DFT results

Crystal	Case	Method	Remark	Core-level O 1s binding energy (from the vacuum level of the adsorbate-free surface, calibrated to one measured line) [eV]	Core-level O 1s binding-energy shift (relative to the substrate's own line) [eV]
hydroxylated m-HfO₂(1̄11) slab with 2.3 singly coordinated and 2.3 bridge-bonded OH groups per nm² of surface	surface O atom (bonded to H and Hf, and to Ge of the adsorbate; 0.2 Å above the adsorbate-free surface's top heavy atom) beside intact adsorbed GeCl4, coverage 0.76 per nm²	HSE06 ΔSCF on r2SCAN+rVV10 geometries	its lab check passed, but had no case like this; at best metastable, as a reacted form is lower	537.30	2.10